LDA run on FeCoNi2 (Pmm2), uniaxial strain ε = +1% along [001] finished: volume = 10 Å³ per atom
PBEsol run on HfTiN2 (P-6m2), -2% biaxial strain parallel to (11-20) finished: strain normal to the (11-20) plane = 1.130 %
PBE run on SiC (P3m1), at 1.5 GPa finished: theoretical smallest direct gap = 2.871 eV; vs observed: SiC (3C, F-43m) at ambient pressure: smallest direct gap = 6.0 eV (298 K)
LDA run on CdHg5Te6 (C2), (001)-plane biaxial strain: +3%, cell clamped out of plane finished: energy relative to the unstrained cell = 13.66 meV/atom, mean in-plane stress, positive in tension = 2.347 GPa
SevenNet-0 (machine-learned potential) run on SnTiS2Te2 (Pm) (remark: doubtful: it includes the strain energy of another functional's geometry) finished: formation energy = -0.7 eV per atom
rSCAN run on HfPtS4, sheet finished: ionization energy = 6.5 eV
PBE+U run on NaMnVO5 (Pmn21) finished: magnetic moment = 0.4 μB per atom
PET-OMAD-S (machine-learned potential) run on TaNbN (Cm) finished: volume = 13 Å³ per atom
PBE+D3(BJ) run on GeSSe (P3m1) finished: bulk modulus = 39 GPa
PBE+D3(BJ) run on sodium plumbite (P212121) finished: hole mass (harmonic mean over directions) = 1.061 m_e
r²SCAN+D3(BJ)-ATM run on δ-titanium(III) nitride, uniaxial strain ε = -1% along [001] finished: density of states at the Fermi level = 0.401 states/eV per atom, mean Fermi velocity = 7.452 10⁵ m/s, energy relative to the unstrained cell = 1.879 meV/atom, uniaxial stress, positive in tension = -6.454 GPa
MACE-MPA-0 (machine-learned potential) run on LiAg2 (P-62m), uniaxial strain ε = -3.6% along [1-100] finished: volume = 17 Å³ per atom
r²SCAN run on Cs2MnFeF8 (P21/c) finished: theoretical gap between filled and empty bands at the mesh's k-points, which can be wider than the band gap (0 if under 0.1 eV) = 1.12 eV
PBEsol run on GeC3Si6 (Cm), -1% biaxial strain parallel to (001) finished: density of states within about 0.2 eV of the Fermi level = 0.145 states/eV per atom, energy relative to the unstrained cell = 2.302 meV/atom, mean in-plane stress, positive in tension = -2.413 GPa
WC run on Al4HfZrC5 (R3m), -3% biaxial strain parallel to (0001) finished: density of states within about 0.4 eV of the Fermi level = 0.152 states/eV per atom
SevenNet-l3i5 (machine-learned potential) run on SnPbSi6 (P-42m) finished: formation energy = 0.3 eV per atom